Simulation summary

## InCoSc2 (space group P4/mmm)
N12 results
remark: doubtful: it includes the strain energy of another functional's geometry
formation energy: -0.40 eV/atom